Crystal & Space group & System & Method & Remark & Result \\
\hline
polar Pca2₁ phase of ZrO2 with 3.12 cat.% Mg and compensating vacancies on 1.56% of O sites & - & (001) film with εxx = εyy = -1% in the film plane, one quasirandom Zr31MgO63 supercell, monodomain, index 1 for the long axis, index 3 for the polarization direction relative to fluorite & r2SCAN & not checked against measurements & C11 379 GPa; C22 382 GPa; C33 392 GPa; C23 135 GPa; C13 115 GPa; C12 157 GPa \\
second transition state in the aqueous cleavage of the Si-Si bond of SiH2(OH)-SiH2SiH3 (a cluster model of silicon) by OH⁻ & - & 3 further explicit waters, etchant at 1 mol/L, associative path; at this point: Si-Si breaks & ωB97M-V/SMD//B3LYP-D4 & - & Wiberg bond order between the central Si and the leaving Si 0.42; net atomic charge of the silicon centre from intrinsic atomic orbitals 1.22 e; IAO charge on the leaving Si -0.23 e \\
gas-phase reaction Ti(OMe)4(PH3) → Ti(OMe)4 + PH3 & - & - & r2SCAN-D4//PBE0-D3(BJ) & not checked against measurements; a ligand is only loosely held & bond-breaking enthalpy at 298 K 9.9 kJ mol⁻¹ \\
near-interfacial (V_O + 2 H) defect in the a-Al2O3/bixbyite In2O3(001) heterostructure & - & depth into In2O3 (bixbyite) from interface 1: 2.4 Å & r2SCAN & one site in one model; the passivant doesn't stay bonded at the defect; a nearby site is lower; a lower state of another sort isn't counted; its depth differs with its charge; not checked against measurements & reaction energy of defect passivation against H2 molecules, with EF half the band gap below the conduction band edge of bixbyite-structured In2O3 (negative for an exothermic reaction) -1.51 eV \\
Si2N2O & Cmc21 & Ni on Si's site, in its lowest form at each charge & r2SCAN & the spin is unsure; not checked against measurements & relaxation volume ΔV_rel of the 0 charge state 6.3 Å³ \\
hydroxylated α-cristobalite SiO2(101) with 4.9 single silanols per nm² & - & reaction O-AlMeCl* + H2O + H2O → O-AlCl(OH)* + CH4 + H2O (co-reactant's ligand exchange; following O-H* + AlMe2Cl → O-AlMeCl* + CH4; the grafted Al is bonded to one O and one OH of the surface), 1.63 nm² simulation cell & transition-state theory on rev-vdW-DF2//r2SCAN+rVV10 & r2SCAN+rVV10 missed its lab check on barriers & log10 k (s⁻¹) for barrier crossing from the adsorbed state, 100 °C -0.2; log10 k (s⁻¹) for barrier crossing from the adsorbed state, 200 °C 2.4; log10 k (s⁻¹) for barrier crossing from the adsorbed state, 300 °C 4.0; log10 k (s⁻¹) for barrier crossing from the adsorbed state, 400 °C 5.2 \\
vapor-phase oxidative addition (OA) step RhCl(PF3)2 + NH3 → RhH(NH2)Cl(PF3)2 & - & - & transition-state theory with Eckart tunneling on CCSD(T)//ωB97X-D3(BJ) & the same calculation in ωB97M-V missed its lab check on rates; may be far slower at low pressure; the pair may be trapped as a complex; its basis overbinds saddles with such heavy atoms, so the barrier is probably too low & log10 of the high-pressure-limit rate constant (cm³ molecule⁻¹ s⁻¹) at 100 °C -20.3; log10 of the high-pressure-limit rate constant (cm³ molecule⁻¹ s⁻¹) at 200 °C -18.9; log10 of the high-pressure-limit rate constant (cm³ molecule⁻¹ s⁻¹) at 300 °C -18.0; log10 of the high-pressure-limit rate constant (cm³ molecule⁻¹ s⁻¹) at 400 °C -17.3 \\
a-Si3N4 with coverages of 4.3 nm⁻² for F and 4.3 nm⁻² for NH & - & etch step (*N)2SiF2 + HCl(g) → (*N)SiClF2 + *NH (HCl breaking the Si-N back bond; once the site has reacted with 1 HF), at the silicon atom that originally has 1.58 and 1.58 Å Si-F bonds and 1.72 and 1.74 Å Si-N bonds, losing the 1.72 Å bond, 1.16 nm² per cell & r2SCAN+rVV10 & its edge-sharing tetrahedra may be unusually reactive; one patch of a glass that a learned potential made; one site of one small amorphous model; the surface is metastable, as it has a lower form & change in outward dipole moment per cell from the initial surface to the adsorbed products 0.13 e Å \\
a 7-layer stack of MoS2 in AbA BcB CaC AbA BcB CaC AbA stacking & - & sites lettered from the bottom, anions in capitals & LDA & not checked against measurements & VBM energy with the top-side vacuum level set to zero -5.534 eV; E_CBM w.r.t. the vacuum above the top surface -4.971 eV \\
single Cu adatom at an Al-substituted B-type step of Cu(111), with every second edge atom replaced by Al & - & - & transition-state theory on RPBE with r2SCAN+rVV10's prefactor & the same calculation in r2SCAN+rVV10 missed its lab check on barriers; the added element's arrangement is assumed & k_hop,down per path (T = 25 °C) 9.9e+06 s⁻¹; k_hop,down per path (T = 100 °C) 1.2e+08 s⁻¹; k_hop,down per path (T = 250 °C) 2e+09 s⁻¹; k_hop,down per path (T = 400 °C) 9.5e+09 s⁻¹ \\
polar Pca2₁ phase of Hf0.5Zr0.5O2 with 6.25 cat.% Sc and compensating vacancies on 1.56% of O sites & - & (111)-oriented film at -2% epitaxial strain, biaxial, one Hf15Zr15Sc2O63 special quasirandom structure, uniform switching through the t-phase & r2SCAN+rVV10 & not checked against measurements & activation barrier for ferroelectric switching 37.0 meV per formula unit; energy of the switched state relative to the initial state, with the dopant sites unchanged 4.3 meV per formula unit; spontaneous polarization Ps (half the switched charge along c) 53.4 μC/cm²; Ps along the film normal 31.8 μC/cm² \\
nickel disilicide (NiSi2) & Fm-3m, cubic & freestanding 3.11-nm-thick (111)-oriented thin film, 30-atomic-layer slab, both surfaces Si-terminated, unrelaxed spacing of 0.78 Å to the subsurface Ni layer, T = 300 K, transport along [1-21] & PBEsol on rescaled r2SCAN geometries & not checked against measurements & ballistic Landauer conductance per unit width at μ − EF = -0.2 eV 17.8 G₀/nm; ballistic Landauer conductance per unit width at μ − EF = -0.1 eV 18.9 G₀/nm; ballistic Landauer conductance per unit width at μ − EF = +0.1 eV 20.6 G₀/nm; ballistic Landauer conductance per unit width at μ − EF = +0.2 eV 22.9 G₀/nm \\
amorphous MoO3 with 4.1 OH per nm² (a model of molybdenum's native oxide) & - & MoF6 adsorbed, 1.46 nm² cell, gas at 10 Pa & transition-state theory on ωB97M-V//r2SCAN+rVV10 & not checked against measurements; one patch of a glass that a learned potential made & log10 of the equilibrium site occupancy (fraction of sites) by the intact molecule at 250 °C, neglecting reactions -11.9 \\
tungsten carbide (WC) & P-6m2, hexagonal & WC prototype, fully relaxed shear in the (10-10)[-12-10] slip system & r2SCAN & not checked against measurements & engineering shear strain at peak shear stress 28 % \\
aqueous cleavage of the B-N bond of B(OH)2-NHB(NH2)2 (a cluster model of boron nitride) by HF & - & microsolvated by 3 extra waters, 1 mol/L etchant, associative route & ωB97M-V/SMD//B3LYP-D4 & this method missed its lab check & activation free energy at 25 °C (largest rise from the reactants or any earlier minimum) 59.5 kJ mol⁻¹; log10 of the Eyring rate constant per bond (s⁻¹) at 25 °C and 1 M etchant 2.4; log k2 (Eyring, per bond, k2 in M⁻¹ s⁻¹, 25 °C, infinite dilution) 2.4 \\
phosphorus-doped SiGe (F-43m) with a dopant concentration of 8.7×10²⁰ atoms/cm³ (3.7% of the germanium replaced) & - & chemically ordered alloy, periodic neutral impurities, r2SCAN lattice of the undoped host, spin-orbit coupling neglected & r2SCAN & not checked against measurements & dopant-induced VB edge shift (host-core reference) -0.064 eV; band-unfolding weight of the VBM state 98 %; phosphorus character of the valence band edge 1.1 %; change in CBM energy due to doping, with the host atom cores as reference -0.081 eV; CBM spectral weight 97 %; fraction of the conduction band edge state on phosphorus 4.1 % \\